compound  space group  system  theory  remark  result
zinc-blende aluminium arsenide  -  $\mathrm{Te_{As}}$-$\mathrm{H_{i}}$ complex, charge 0, atom: Te with 4 Al at 2.66 to 3.13 Å, part of the defect  PBEsol ΔSCF on r2SCAN geometries  such values missed their lab check, which had only other elements; one k-point can split like atoms by about 0.3 eV  ΔE$_{B}$(Te 3d) relative to Te_As (q = +1) -0.66 eV
zinc-blende cadmium(II) telluride  F-43m, No. 216  $\mathrm{Bi_{Cd}}$, charge +1, atom: Te with 3 Cd at 2.88 Å and 1 Bi at 3.02 Å, 3.0 Å from the defect  HSE06 ΔSCF on r2SCAN geometries  such values missed their lab check, which had only other elements  Te 3d BE shift vs. pristine crystal 0.32 eV
diamond cubic elemental silicon  -  $\mathrm{Sn_{Si}}$-$\mathrm{Te_{Si}}$ complex, charge 0, atom: Te with 3 Si at 2.63 to 2.66 Å and 1 Sn at 2.85 Å, part of the defect  PBEsol ΔSCF on r2SCAN geometries  such values missed their lab check, which had only other elements; one k-point can split like atoms by about 0.3 eV; less sure, as charge may have moved towards the hole  ΔE$_{B}$(Te 3d) relative to Te_Si (q = +2) -1.21 eV